formula & symmetry & system & theory & surface formation energy [J/m2] \\
\hline
Sc4GeS2 & Cmcm & (131) surface & r²SCAN & 1.07 \\